Computed values

A germanium-for-zirconium substitution next to a silicon-for-zirconium substitution in baddeleyite (zirconia) (lowest-energy configuration for each charge state) was studied in r²SCAN (remark: not checked against measurements), where its relaxation volume of the defect with charge 0 equals -0.7 Å3, its formation energy sensitivity to equibiaxial tensile strain in the (001) plane for the defect with charge 0, ∂E_form/∂ε equals 228 meV/% and its strain coefficient of the formation energy for uniaxial stress along [100], tension positive, charge state q = 0 equals -23 meV/%.

Within HSE06, interstitial silicon in rhombohedral perovskite lanthanum aluminate (most stable configuration on the diffusion path) (remark: rough, as the host's stress is far from linear; depends on the cell's size; a rival form or path lies close; not checked against measurements) is found to have a defect relaxation volume in charge state +4 at EF = E_VBM of 27.9 Å3 and a relaxation volume in charge state +4 with the Fermi level at the conduction band minimum of 22.1 Å3.

Within r²SCAN, interstitial C next to a vacancy of Lu in Al2Lu (space group Fd-3m) (remark: a host atom left its site as it relaxed) is found to have an Ω_rel (supercell size: 192 sites) of 2.1 Å3, a shortest defect–Al distance of 2.07 Å and a d(C–vac) of 1.71 Å.

Within r²SCAN, Ga on Mg's site next to N on O's site in MgO (space group Fm-3m) (in its lowest form at each charge) (remark: the pair may not be bound; not checked against measurements) is found to have a defect relaxation volume in charge state +2 at EF = E_VBM of 5.2 Å3 and a relaxation volume in charge state +2 with the Fermi level at the conduction band minimum of 24.8 Å3.

La on Hf's site next to Ti on Hf's site in HfZrO4 (space group Pc) (an ordered alloy, in its lowest form at each charge) was studied in r²SCAN (remark: not checked against measurements), where its defect relaxation volume in charge state -1 at EF = E_VBM equals 11.7 Å3, its relaxation volume in charge state -1 with the Fermi level at the conduction band minimum equals 9.6 Å3, its change in formation energy per unit tensile biaxial strain in the (001) plane for charge state -1 with the Fermi level at the valence band maximum equals -203 meV/% and its strain coefficient of the formation energy for uniaxial stress along [100], tension positive, charge state q = -1, EF = VBM equals -57 meV/%.

Within PBEsol, interstitial beryllium in boron nitride (BN) (space group #216) (most stable configuration on the diffusion path) (remark: not checked against measurements) is found to have a defect relaxation volume in charge state +2 at EF = E_VBM of 6.8 Å3 and a relaxation volume in charge state +2 with the Fermi level at the conduction band minimum of 7.6 Å3.

Interstitial carbon in alpha-alumina (lowest-energy configuration for each charge state) was studied in HSE06 (remark: a doubtful state; not checked against measurements), where its defect relaxation volume in charge state -1 at EF = E_VBM equals 12.9 Å3 and its relaxation volume in charge state -1 with the Fermi level at the conduction band minimum equals 4.7 Å3.

A gallium-for-indium substitution next to a molybdenum-for-indium substitution in bixbyite indium oxide (space group #206) (lowest-energy configuration for each charge state) was studied in DD-r2SCAN (remark: not checked against measurements), where its defect relaxation volume in charge state +1 at EF = E_VBM equals -11.7 Å3 and its relaxation volume in charge state +1 with the Fermi level at the conduction band minimum equals -6.0 Å3.

A strontium-for-hafnium substitution next to a tantalum-for-hafnium substitution in hafnium oxide (HfO2) (space group #29) (lowest-energy configuration for each charge state) was studied in DD-r2SCAN (remark: not checked against measurements), where its defect relaxation volume in charge state -1 at EF = E_VBM equals 10.8 Å3, its relaxation volume in charge state -1 with the Fermi level at the conduction band minimum equals 9.0 Å3, its change in formation energy per unit tensile biaxial strain in the (001) plane for charge state -1 with the Fermi level at the valence band maximum equals -206 meV/% and its strain coefficient of the formation energy for uniaxial stress along [100], tension positive, charge state q = -1, EF = VBM equals -44 meV/%.

Within DD-r2SCAN, interstitial nitrogen next to interstitial nitrogen in 4H-silicon carbide (space group #186) (lowest-energy configuration for each charge state) (remark: not checked against measurements) is found to have a relaxation volume of the defect with charge 0 of 18.4 Å3, a formation energy sensitivity to equibiaxial tensile strain in the (001) plane for the defect with charge 0, ∂E_form/∂ε of -516 meV/%, a dE_f/dε for uniaxial stress ∥ [100] (ε > 0 in tension, q = 0, min. over orientations) of -397 meV/% and a highest slope of formation energy vs. tensile strain among defect orientations, uniaxial stress along [100], charge 0 of -94 meV/%.

Within r²SCAN, P on Si's site next to S on O's site in alpha-quartz SiO2 (space group P3221) (in its lowest form at each charge) (remark: not checked against measurements) is found to have a defect relaxation volume in charge state +1 at EF = E_VBM of 9.5 Å3, a relaxation volume in charge state +1 with the Fermi level at the conduction band minimum of 24.4 Å3, a change in formation energy per unit tensile biaxial strain in the (001) plane for charge state +1 with the Fermi level at the valence band maximum of -37 meV/%, a dE_f/dε for uniaxial stress ∥ [100] (ε > 0 in tension, q = +1, EF = E_VBM, min. over orientations) of -38 meV/% and an upper limit over orientations of the formation energy vs. tensile strain slope, uniaxial stress along [100], charge +1, Fermi energy at the valence band edge of 12 meV/%.

Within DD-r2SCAN, a magnesium-for-indium substitution next to phosphorus on the indium site in zinc blende indium phosphide (lowest-energy configuration for each charge state) is found to have a defect relaxation volume in charge state +1 at EF = E_VBM of -17.7 Å3, a relaxation volume in charge state +1 with the Fermi level at the conduction band minimum of -3.6 Å3, a minimum dE_f/dε over defect orientations for biaxial tensile strain in the (001) plane, q = +1, EF at the VBM of 60 meV/%, a maximum dE_f/dε over defect orientations for biaxial tensile strain in the (001) plane, q = +1, EF at the VBM of 77 meV/%, a dE_f/dε for uniaxial stress ∥ [110] (ε > 0 in tension, q = +1, EF = E_VBM, min. over orientations) of 26 meV/% and an upper limit over orientations of the formation energy vs. tensile strain slope, uniaxial stress along [110], charge +1, Fermi energy at the valence band edge of 38 meV/%.